compound; case; functional; remark; zinc-67 quadrupolar coupling C_Q [MHz]
amorphous InGaZnO4 of low density (5.53 g/cm³); "Zn atom (bonded to 4 O; 3.30 Å from the defect) at an O vacancy holding two H (charge 0; as two H on metals; the missing O was bonded to 2 In and 2 Zn; nearest metals In at 2.0 Å, Zn at 2.2 Å, In at 2.3 Å, Zn at 2.5 Å and Zn at 3.5 Å)"; LAK on r2SCAN geometries; "such values missed their lab check; a learned potential made the glass"; -10.9